Q: What does r²SCAN give for cubic BaB6 [Pm-3m, #221]?
A: The heat of formation is -0.50 eV atom⁻¹.
In the lab, BaB6 (Pm-3m) shows a formation enthalpy of -79.6 kcal/mol (298 K).

Q: What does r²SCAN give for monoclinic CaSnC2O6 [Pc, #7]?
A: The heat of formation is -1.90 eV atom⁻¹.

Q: What does r2SCAN+U give for Fe4Sc2O9 [R-3c]?
A: The heat of formation is -2.40 eV atom⁻¹.

Task: estimate the r2SCAN+rVV10 result for Ga2TaTe5 [P-1].
Answer: heat of formation -0.35 eV atom⁻¹

Task: estimate the r2SCAN+U+rVV10 result for orthorhombic PdFeSbO5 [Imma, #74].
Answer: heat of formation -1.19 eV atom⁻¹

Q: What does r2SCAN+rVV10 give for orthorhombic MoNbZrS5 [Cmcm, #63]?
A: The heat of formation is -1.36 eV atom⁻¹.

Q: What does r²SCAN give for tetragonal CoMnYSi2 [P4/nmm, #129]?
A: The heat of formation is -0.70 eV atom⁻¹.

Task: estimate the r²SCAN result for orthorhombic Al3SrB [Cmmm, #65].
Answer: heat of formation -0.29 eV atom⁻¹

Task: estimate the vdW-DF-cx result for tetragonal CS2 [P42/nmc, #137].
Answer: heat of formation 0.67 eV atom⁻¹

Q: What does r2SCAN+U give for Mn(SO4)(OH) [C2/c]?
A: The heat of formation is -1.64 eV atom⁻¹.

Q: What does r²SCAN give for orthorhombic Au3Ag5Si2 [Cmcm, #63]?
A: The heat of formation is -0.03 eV atom⁻¹.

Task: estimate the r2SCAN+U result for ScCrF5 [C2/c].
Answer: heat of formation -3.57 eV atom⁻¹